{"formula": "Au6Ag5Ge", "sg": "C2/m", "xc": "PBEsol", "volume [Å³ per atom]": 16.9}
{"formula": "Co2Pt2NiAl5", "sg": "Amm2", "xc": "LDA", "density of states within about 0.4 eV of the Fermi level [states/eV per atom]": 0.574, "spin polarisation near the Fermi level [%]": -0.26, "largest spin moment on one atom [μB]": 0.049}
{"formula": "VCr", "sg": "Cmmm", "case": "(010) surface, 8.3 Å film", "xc": "PBEsol", "work function [eV]": 4.94}
{"formula": "Ta2PdSe6", "sg": "C2/m", "case": "Hf(Ta) center, 1 of 6 replaced", "xc": "HSEsol", "density of states within about 0.4 eV of the Fermi level [states/eV per atom]": 0.131}
{"formula": "ZrTaSe2Te2", "sg": "P-3m1", "case": "Nb(Ta) center, 25% Nb-doped", "xc": "r2SCAN", "density of states within about 0.4 eV of the Fermi level [states/eV per atom]": 0.380}
{"formula": "Cd4HgSe5", "sg": "R3m", "case": "(11-20)-oriented surface, 8.6 Å slab", "xc": "r2SCAN", "computed smallest direct gap [eV]": 1.516}
{"formula": "silver indium sulfide", "sg": "Pmn21", "xc": "optPBE-vdW", "density of states within about 0.4 eV of the Fermi level [states/eV per atom]": 0.076}
{"formula": "Na3LiS4", "sg": "C222", "xc": "PBEsol", "density [g/cm³]": 1.625, "mean distance to the nearest neighbour [Å]": 2.414, "lattice constant a [Å]": 6.983, "lattice constant b [Å]": 8.294, "lattice constant c [Å]": 7.202, "mean distance from Li to its 4 nearest neighbours [Å]": 2.520}
{"formula": "Cu2GeS2Se", "sg": "Imm2", "xc": "GAM", "remark": "doubtful: it includes the strain energy of another functional's geometry", "formation energy [eV per atom]": -0.19}
{"formula": "Li4BaBi2", "sg": "R-3m", "case": "(10-10) surface, 4.2 Å film", "xc": "r²SCAN+D3(BJ)", "remark": "doubtful: the cells may differ in a second way, such as a distortion that only some of them made, so their differences needn't come from the stated change", "surface energy [J/m²]": 0.74}
{"formula": "Y2Pd3ZnSi4", "sg": "P-4m2", "case": "Ag(Pd) center (4-fold site), 1 of 12 replaced", "xc": "HSE06", "density of states within about 0.4 eV of the Fermi level [states/eV per atom]": 0.265}
{"formula": "CoPtCu2", "sg": "I4/mmm", "xc": "AM05", "density of states within about 0.2 eV of the Fermi level [states/eV per atom]": 1.508, "mean Fermi velocity [10⁵ m/s]": 2.192, "spin polarisation near the Fermi level [%]": -75.15, "largest spin moment on one atom [μB]": 1.742}
{"formula": "wurtzite cadmium sulfide", "sg": "P63mc", "case": "Ti(Cd) center, 5.56% Ti-doped", "xc": "HSE06", "remark": "doubtful: the run may have ended in a false, metastable or unconverged electronic or spin state", "computed widest gap near the Fermi level [eV]": 1.707, "net spin moment of the cell [μB]": 2, "largest spin moment on one atom [μB]": 0.849, "lab value": "undoped CdS (P63mc): band gap = 2.42 eV (bulk)"}
{"formula": "KAgSe", "sg": "P4/nmm", "case": "(1 0 0)-oriented surface, 17.8 Å slab", "xc": "r2SCAN", "surface energy [J/m²]": 0.39}
{"formula": "Y2InSn2", "sg": "P4/mbm", "case": "(1 0 0)-oriented surface, 15.4 Å slab", "xc": "LDA", "remark": "doubtful", "density of states within about 0.2 eV of the Fermi level [states/eV per atom]": 0.522}
{"formula": "Zn5SSe2Te2", "sg": "I-4m2", "xc": "PBEsol", "hole mass (harmonic mean over directions) [m_e]": 0.228, "shear modulus (Hill average) [GPa]": 27.21, "Young's modulus (Hill average) [GPa]": 71.01, "elastic constant C11 [GPa]": 105.5, "elastic constant C12 [GPa]": 29.56}
{"formula": "In2S2Se", "sg": "C2/c", "xc": "r2SCAN", "lattice constant a [Å]": 11.65, "lattice constant b [Å]": 6.695, "lattice constant c [Å]": 7.247}
{"formula": "MgPbSSe", "sg": "P-6m2", "case": "(11-20)-oriented surface, 4.0 Å slab", "xc": "HISS", "computed band gap [eV]": 3.01}
{"formula": "Mg3ZnO4", "sg": "Imm2", "xc": "r²SCAN+D3(BJ)-ATM+SOC", "computed widest gap near the Fermi level [eV]": 3.102, "computed gap between filled and empty levels [eV]": 3.102}
{"formula": "Zr2Ti2CrN5", "sg": "I4/mmm", "case": "neutral V(N) center (next to 1 Cr, 1 Ti and 4 Zr), 50-atom supercell", "xc": "PBEsol+DMFT", "largest lasting moment of a d shell in the paramagnet [μB]": 3.493, "largest instantaneous moment of a d shell [μB]": 3.728}
{"formula": "Ir2RhAl8", "sg": "Immm", "case": "(0 0 1)-oriented surface, 17.1 Å slab", "xc": "r²SCAN+SOC", "work function [eV]": 4.69}
{"formula": "BaAgGaGe2", "sg": "I-4m2", "case": "Zn(Ga) center, 1 of 5 replaced", "xc": "PBEsol", "substitution energy [eV]": -0.05}
{"formula": "Pu2RuOsB8", "sg": "Amm2", "xc": "HISS", "remark": "not the ground state", "density of states within about 0.4 eV of the Fermi level [states/eV per atom]": 0.084, "spin polarisation near the Fermi level [%]": 10.48, "largest spin moment on one atom [μB]": 4.469}
{"formula": "Ti3Ag", "sg": "P4/nmm", "case": "Au(Ag) center, 1 of 8 replaced", "xc": "r²SCAN+SOC", "remark": "doubtful: it includes the strain energy of another functional's geometry", "substitution energy [eV]": -0.76}
{"formula": "RbGaP", "sg": "C2/m", "xc": "r2SCAN", "lattice constant a [Å]": 10.64, "lattice constant b [Å]": 3.986, "lattice constant c [Å]": 8.365}
{"formula": "NiAu", "sg": "P4/nmm", "case": "(110) surface, 8.0 Å film", "xc": "PBEsol+DMFT", "computed band gap [eV]": 0.00}
{"formula": "Pt6Ni5Al", "sg": "C2/m", "xc": "r2SCAN", "density of states within about 0.4 eV of the Fermi level [states/eV per atom]": 0.875, "spin polarisation near the Fermi level [%]": -57.49, "largest spin moment on one atom [μB]": 0.976}
{"formula": "CsGaSe2", "sg": "C2/c", "case": "Sn(Ga) center, 1 of 8 replaced", "xc": "HSE06", "computed widest gap near the Fermi level [eV]": 1.752, "computed gap between filled and empty levels [eV]": 0.000}
{"formula": "MnNi2", "case": "film, in (001) orientation,, t_film ≈ 11 Å, surface ∥ parent {100}_cubic", "xc": "PBEsol", "net magnetic moment [μB per atom]": 1.46}
{"formula": "In3AlP4", "sg": "R-3m", "case": "(11-20)-oriented surface, 5.7 Å slab", "xc": "MS-PBEl", "remark": "doubtful: it includes the strain energy of another functional's geometry", "surface energy [J/m²]": 0.71}
{"formula": "Ba2CuF6", "sg": "Cmce", "case": "neutral F vacancy (12-fold site), 36-atom cell, from the pure elements", "xc": "r2SCAN", "formation energy [eV]": 4.26}
{"formula": "Y3ZnGa3Ge2", "sg": "P31m", "case": "neutral O interstitial, 27-atom cell", "xc": "vdW-DF3-opt2", "density of states within about 0.4 eV of the Fermi level [states/eV per atom]": 0.386}